DFT results

| Formula | System | Theory | Remark | Result |
|---|---|---|---|---|
| CH3CH2OH* → CH3CH2O* + H* on Rh(111) already carrying 9.9 × 10¹⁴ F adatoms/cm² | simulation cell of 1.01 nm² in the surface plane | RPBE//rev-vdW-DF2 | not checked against measurements | reaction energy (each species adsorbed separately) 1.10 eV |
| nitrided GeO2 film on the Ge(001) substrate | N atom (bonded to 3 Ge at 1.82 to 1.92 Å; 3.7 Å from the defect's centre; 0.9 Å into the amorphous GeO2 from the interface) at a Ge dangling bond (backed by three Ge) (charge -1; 0.5 Å into the Ge from the interface) in a stack | PBEsol ΔSCF on HSE06 geometries | atoms' shifts narrowly missed their lab check; one small model of the interface | core-level N 1s binding energy (from the valence band maximum of Ge, calibrated to one measured line) 397.71 eV |
| clean InAs(110) surface | etch step Br2(g) → Br (on 1 As) + Br (on 1 In) (Br2 breaking its Br-Br bond), periodic slab with a lateral area of 1.57 nm² | r2SCAN+rVV10 | its k-points omit Γ, so the gap may be too wide | highest occupied level of the slab (before the step, relative to vacuum) -5.40 eV; lowest unoccupied level of the slab (before the step, relative to vacuum) -3.72 eV |
| amorphous In-Ga-Zn oxide (In:Ga:Zn = 2:1:2) | O atom (bonded to 2 In and 2 Zn at 1.96 to 2.26 Å), defect-free, quenched sample 5 | HSE06 on r2SCAN geometries | such values missed their lab check; a learned potential made the glass | quadrupole coupling C_Q of ¹⁷O -3.26 MHz |
| monoclinic zirconium(IV) oxide | Au substituting for Zr, charge 0, spin 1/2, about C1 symmetry, nucleus: O with 1 Au at 1.98 Å and 2 Zr at 2.11 to 2.16 Å, 2.78 Å from the atom with the most spin | r2SCAN on HSE06 geometries | this charge is never the stable one | quadrupole coupling eQVzz/h of ¹⁷O -7.19 MHz; net spin on the atom (in its Voronoi cell) 0.019 electrons |
| gas-phase silylation NbH3Cp2 + SiH4 → NbH2(SiH3)Cp2 + H2 | - | transition-state theory with Eckart tunneling on ωB97M-V//ωB97X-D3(BJ) | not checked against measurements; a lower saddle may exist | log10 of the reaction probability per collision (100 °C, high-pressure limit) -33.3; log10 of the reaction probability per collision (200 °C, high-pressure limit) -27.2; log10 of the reaction probability per collision (300 °C, high-pressure limit) -23.2; log10 of the reaction probability per collision (400 °C, high-pressure limit) -20.3 |
| amorphous In-Zn oxide (In:Zn = 1:3) | Zn atom (bonded to 4 O; 3.37 Å from the defect) at interstitial H (charge +1; as a hydroxyl; nearest metals Zn at 2.4 Å, In at 2.5 Å, Zn at 2.5 Å, In at 2.6 Å and Zn at 3.0 Å) | r²SCAN | not checked against measurements; a learned potential made the glass; without the cell's charged background, about 0.2 eV higher per unit of positive charge; with the core hole its sign may differ | initial-state Zn 1s binding-energy shift (relative to its element's mean in the defect-free film) 0.47 eV; initial-state Zn 1s binding-energy shift (relative to the same atom without the defect) 0.01 eV |
| wurtzite AlN(0001) capacitor with short-circuited Pt(111) electrodes | 8 cation planes thick, fcc Pt strained to fit the film, abrupt single-domain model, with 1/3 N removed for each outermost cation at its top interface, polarized away from the top interface, planes counted from the interface that the polarization points away from | r2SCAN+rVV10 | not checked against measurements; an electrode reconstructed | mean cation Bader charge in cation plane 7 2.40 e; mean cation Bader charge in cation plane 8 2.35 e |